r²SCAN predicts that Mg on C's site in 4H-SiC in P63mc (4H polytype, quasi-cubic (k) C site, neutral, Mg relaxed off the site, like an interstitial beside a vacancy) has a Mg self-force constant along the softest principal axis of 15.4 eV/Å², an intermediate principal value of the onsite force-constant tensor Φii of the magnesium atom of 22.2 eV/Å² and a maximum principal value of the onsite force-constant tensor Φii of the magnesium atom of 22.2 eV/Å².